compound & space group & system & theory & computed min. direct gap [eV] \\
\hline
Tl2Cu2HfS4 & C2/m & (010) surface, 5.6 Å film & N12 & 1.114 \\